First-principles data

Formula  System  Method  Result
single indium atom substituted into the ruthenium lattice 0.3 Å beneath the (10-11) face  -  rev-vdW-DF2  vertical position of In above the clean surface's outermost atoms 0.44 Å; In off-centering distance 0.75 Å; nearest-neighbor In–Ru distance 2.68 Å; In Bader charge 0.39 e; largest shift in a host atom's position 0.11 Å
Ni/Si-terminated NiSi(010) with one Si atom 3.3 Å below the surface replaced by In  b < a < c setting  rev-vdW-DF2  vertical position of In above the clean surface's outermost atoms -3.20 Å; In off-centering distance 0.16 Å; nearest-neighbor In–Ni distance 2.49 Å; nearest-neighbor In–Si distance 2.81 Å; In Bader charge 0.51 e; largest shift in a host atom's position 0.33 Å